Simulation summary

r²SCAN+rVV10 run on hydroxylated α-Al₂O₃(11̄02) surface with 4.1 terminal and 4.1 bridging OH groups per nm², surface Al atom (bonded to 6 O; 1.7 Å below the adsorbate-free surface's top heavy atom) beside reacted HCl (split into Cl (on Al) and H (on O)), coverage 0.82 per nm² (remark: other products may be lower) finished: shortest Al–O bond length = 1.78 Å, distance from Al to its farthest bonded O neighbor = 1.99 Å